Computed values

According to transition-state theory on HSE06-D3(BJ)//r2SCAN+rVV10 with a ωB97M-V cluster correction, the etch step (*Si)(*SiF)2SiF + MeOH(g) → (*Si)(*SiF)2Si(OCH3) + HF(g) (MeOH replacing F) on fluorine-terminated silicon (110) with one Si-F bond per top-layer atom (1.25 nm² cell) (remark: r2SCAN+rVV10 missed its lab check on barriers) has a log10 reaction rate (s⁻¹ per free site, from gas, 1 Torr, 25 °C) of -11.7, a log10 reaction rate (s⁻¹ per free site, from gas, 1 Torr, 250 °C) of -6.2, a log10 reaction rate (s⁻¹ per free site, from gas, 1 Torr, 600 °C) of -3.1, a log₁₀[k(25 °C)/s⁻¹] for reaction from the adsorbed complex of -7.8, a log₁₀[k(250 °C)/s⁻¹] for reaction from the adsorbed complex of 0.8 and a log₁₀[k(600 °C)/s⁻¹] for reaction from the adsorbed complex of 5.3.
At the transition-state theory on RPBE//r2SCAN+rVV10 level, the etch step (*N)2(*NH)Si(OH) + HCl(g) → (*N)2(*NH)SiCl + H2O(g) (HCl replacing OH) on (0001)-oriented β-Si₃N₄ covered by OH and NH species at respective areal densities of 6.0 and 6.0 per nm² (1.50 nm² cell) (remark: r2SCAN+rVV10 missed its lab check on barriers; a lower path may exist; the surface is metastable, as it has a lower form) shows a log10 reaction rate (s⁻¹ per free site, from gas, 1 Torr, 25 °C) of -33.4, a log10 reaction rate (s⁻¹ per free site, from gas, 1 Torr, 250 °C) of -18.0 and a log10 reaction rate (s⁻¹ per free site, from gas, 1 Torr, 600 °C) of -9.8.
At the transition-state theory on RPBE//r2SCAN+rVV10 level, the ligand transfer F* + SiCl4 → Cl* + SiFCl3, which hands Cl to a top Al atom (originally bonded to 2 O and 2 F) on fluorine-passivated α-Al₂O₃(0001) with 10.2 fluorine atoms per nm² (1.37 nm² cell) (remark: r2SCAN+rVV10 missed its lab check on barriers; the starting site has a lower form) shows a log10 of the rate per empty site in s⁻¹ for gas-phase reactant at 1 Torr crossing the barrier at 150 °C of -13.6, a log10 of the rate per empty site in s⁻¹ for gas-phase reactant at 1 Torr crossing the barrier at 250 °C of -10.8 and a log10 of the rate per empty site in s⁻¹ for gas-phase reactant at 1 Torr crossing the barrier at 350 °C of -8.9.
At the transition-state theory on rev-vdW-DF2//r2SCAN+rVV10 level, the reaction PH3(g) + H* → PH2* + H2(g) (exchange with a surface group; the two bonds swap partners) at a surface Si atom on H-passivated Si₀.₅Ge₀.₅(001)-(2×1) strained to the Si lattice constant (−2.0%) (2.36 nm² cell) (remark: not checked against measurements; one random arrangement of the alloy) shows a base-10 logarithm of the per-site rate (s⁻¹, per free site) of barrier crossing from the gas at 1 Torr and 400 °C of -10.7, a base-10 logarithm of the per-site rate (s⁻¹, per free site) of barrier crossing from the gas at 1 Torr and 600 °C of -7.5, a base-10 logarithm of the per-site rate (s⁻¹, per free site) of barrier crossing from the gas at 1 Torr and 800 °C of -5.4 and a base-10 logarithm of the per-site rate (s⁻¹, per free site) of barrier crossing from the gas at 1 Torr and 1000 °C of -4.0.